{"compound": "orthorhombic Gd2OSe2", "space_group": "Pnma", "method": "DFT (r2SCAN)", "gap slope with pressure [meV/GPa]": -38.2, "calculated gap slope with log volume [eV]": 2.66, "calculated least direct gap slope with log volume [eV]": 2.66, "log moment slope with log volume": 0.01, "hydrostatic bulk modulus [GPa]": 69.7}
{"compound": "tetragonal Pd9ZrTe2", "space_group": "P4/mmm", "method": "DFT (r2SCAN)", "plasma frequency [eV]": 3.06, "rms Fermi velocity [×10⁵ m/s]": 3.38, "resistivity times mean free path [×10⁻¹⁶ Ω m²]": 19.0, "lowest plasma frequency [eV]": 2.24, "highest plasma frequency [eV]": 3.40, "resistivity times mean free path along best axis [×10⁻¹⁶ Ω m²]": 15.7}
{"compound": "orthorhombic Ga2ScLa3", "space_group": "Ibam", "method": "DFT (r2SCAN)", "mean Bader charge (La) [e]": 0.97, "mean Bader charge (Sc) [e]": 1.16, "mean Bader charge (Ga) [e]": -2.03}
{"compound": "rhombohedral Sb16Te3", "space_group": "R-3m", "system": "Sb-121 Moessbauer spectrometry", "method": "r2SCAN+rVV10", "mean isomer shift against InSb [mm/s]": -3.07}
{"compound": "TaCoGe", "space_group": "Pnma", "method": "DFT (r2SCAN)", "plasma frequency [eV]": 1.28, "rms Fermi velocity [×10⁵ m/s]": 1.97, "resistivity times mean free path [×10⁻¹⁶ Ω m²]": 66.2, "lowest plasma frequency [eV]": 1.04, "highest plasma frequency [eV]": 1.58, "resistivity times mean free path along best axis [×10⁻¹⁶ Ω m²]": 47.8}
{"compound": "monoclinic Nb2Te3", "space_group": "P2_1/m", "method": "DFT (r2SCAN)", "interband ε2 (3 eV)": 15, "interband ε2 (5 eV)": 11}
{"compound": "tetragonal Ni9NdSi2", "space_group": "I4_1/amd", "method": "DFT (r2SCAN)", "reflectance (450 nm) [%]": 61, "reflectance (550 nm) [%]": 65, "reflectance (633 nm) [%]": 67, "reflectance (650 nm) [%]": 67}
{"compound": "tetragonal Pt3NiSr2Ge4", "space_group": "P-4m2", "method": "DFT (r2SCAN)", "permittivity at 633 nm (ε1)": -9.1, "permittivity at 633 nm (ε2)": 12}
{"compound": "cubic Rh5Sr8", "space_group": "Pm-3m", "method": "DFT (r2SCAN)", "states at the Fermi level per eV per atom of its element (Sr 4d)": 0.74, "states at the Fermi level per eV per atom of its element (Rh 4d)": 0.44}
{"compound": "orthorhombic La3GeTe2", "space_group": "Immm", "method": "r2SCAN+rVV10", "interband ε2 (0.5 eV)": 1.2, "interband ε2 (0.75 eV)": 0.40, "interband ε2 (1 eV)": 1.6, "interband ε2 (1.25 eV)": 5.3, "interband ε2 (1.5 eV)": 7.4, "interband ε2 (2 eV)": 6.9}
{"compound": "AgPb(CO3)2", "space_group": "C2/c", "method": "DFT (r2SCAN)", "energy above hull [meV/atom]": 26, "cohesive energy [eV/atom]": 4.98, "density [g/cm³]": 5.62, "formation energy with spin-orbit coupling [eV/atom]": -1.146}
{"compound": "monoclinic ScY5As6", "space_group": "C2/m", "method": "DFT (r2SCAN)", "states at the Fermi level per eV per atom of its element (Y 4d)": 0.090, "states at the Fermi level per eV per atom of its element (Sc 3d)": 0.093, "states at the Fermi level per eV per atom of its element (As 4s)": 0.00, "states at the Fermi level per eV per atom of its element (As 4p)": 0.071}
{"compound": "monoclinic LaSrBr5", "space_group": "P2_1/m", "method": "r2SCAN+rVV10", "calculated least direct gap [eV]": 3.17}
{"compound": "monoclinic Ti3Bi3LaO12", "space_group": "Pc", "method": "DFT (r2SCAN)", "elastic constant (C46) [GPa]": -0.7}
{"compound": "rhombohedral NiKP3O9", "space_group": "R3", "method": "r2SCAN+U", "mean spins with what they induce (Ni) [μB]": 2}
{"compound": "triclinic MoCsH2Br8", "space_group": "P-1", "method": "r2SCAN+U+rVV10", "Curie temperature [K]": 12, "mean field temperature [K]": 22, "Curie Weiss temperature [K]": 22, "magnon bandwidth [meV]": 23, "spin wave stiffness [meV Å²]": 47, "exchange stiffness [pJ/m]": 0.06}